Calculated properties

| crystal | case | method | remark | result |
|---|---|---|---|---|
| amorphous SiO$_{2}$ slab with an areal density of 4.1 OH per nm² | etch step (*O)2SiF2 + H2O(g) → (*O)SiF2(OH) + *OH (H2O breaking the Si-O back bond), Si site with initial d(Si–F) = 1.58, 1.58 Å and d(Si–O) = 1.59, 1.61 Å, 1.45 nm² supercell | rev-vdW-DF2//r²SCAN+rVV10 | not checked against measurements; one patch of a glass that a learned potential made; one site of one small amorphous model; the reference surface relaxed to a lower form; the surface is metastable, as it has a lower form | E$_{ads}$ before reaction (negative = bound) -0.35 eV; product energy with respect to the separated reactants -0.21 eV; energy change of reaction from isolated reactants to product, best site found -0.44 eV |
| Si(111) surface covered with adsorbed chlorine | reaction SiH4(g) + Cl* → H* + SiH3Cl(g) (exchange with a surface group; the two bonds swap partners) at a surface Si atom, slab model with a 1.15 nm² lateral cell | RPBE//r²SCAN+rVV10 | not checked against measurements | E$_{ads}$ before reaction (negative = bound) 0.06 eV; reaction energy ΔE, separated reactants → separated products -0.29 eV; energy of reaction from isolated reactants to adsorbed products, before any product desorbs -0.20 eV; energy required to desorb the gaseous product -0.09 eV |
| H-covered Ge(001)-2×1 | reaction BCl3(g) + H* → BCl2* + HCl(g) (exchange with a surface group; the two bonds swap partners) at a surface Ge atom, 2.56 nm² cell | rev-vdW-DF2//r²SCAN+rVV10 | not checked against measurements | E$_{ads}$ before reaction (negative = bound) -0.29 eV; reaction energy ΔE, separated reactants → separated products 0.48 eV; energy of reaction from isolated reactants to adsorbed products, before any product desorbs 0.30 eV; energy required to desorb the gaseous product 0.17 eV |